DFT results

Calculations on cubic NbN (100)/PtO₂ (110) with r2SCAN+rVV10 (remark: this method failed a lab check: work of separation) yield an ideal work of separation of 3.59 J m-2.
With r2SCAN+rVV10, we obtain for Pnma TiSi(110) on P21/c La2SiO5(10-1) a shortest nearest-neighbor distance across the interface of 1.92 Å and an interface dipole potential of 1.13 eV.
With HSE06 with spin-orbit coupling where it matters, at 300 K, we obtain for SrGa₂O₄ (P2₁/c) an electron density-of-states effective mass (HSE06) of 0.38 m_e.
Calculations on Ag (100)/Cu₃TaS₄ (100), fit 4 with r2SCAN+rVV10 (remark: this method failed a lab check: work of separation) yield an ideal work of separation of 0.972 J m-2.